Q: What does HISS give for the (110) facet of BaGeP$_{2}$ in I-42d, no. 122 (d$_{slab}$ = 5.1 Å)?
A: The calculated smallest valence-to-conduction band gap at the same k-point is 2.388 eV.